DFT results

| compound | case | method | remark | calculated zone-center band gap of the bare supercell before adding the molecule [eV] | calculated Γ-point electronic gap of the cell in the initial state (molecule in place, not yet reacted) [eV] | calculated Eg(Γ) at the transition state [eV] | calculated product-state energy gap of the cell at the Gamma point [eV] |
|---|---|---|---|---|---|---|---|
| hydrogenated amorphous silicon carbonitride (SiCN:H) with 39% H (modelled as Si36N22C28H54) | reaction Si-C + H2 → Si-H + H-C of one molecule with one Si-C bond, at one 1.85 Å bond picked as typical, with the attacked Si bonded to 1 H, 1 N and 2 C, and the leaving C to 1 H and 3 Si at angles of 106°, 110° and 116° to the bond | PBE0-D3(BJ) on r2SCAN+rVV10 geometries | the glass is a bond-switching model | 5.67 | 5.67 | 5.49 | 5.66 |